Simulation summary

When cubic Ti-Ga compound TiGa (Pm-3m, No. 221) is calculated with rev-vdW-DF2, the computed band gap is 0.00 eV.
When B2 IrAl (Pm-3m) is calculated with LDA (remark: doubtful), the density of states within about 0.2 eV of the Fermi level is 0.305 states/eV per atom and the mean Fermi velocity is 4.205 10⁵ m/s.